Simulation summary

Crystal  Method  Remark  Migration energy of the Mg–vacancy pair on Al sites [eV]
Mg diffusion in bulk Al  DFT (r2SCAN)  this method missed its lab check  0.72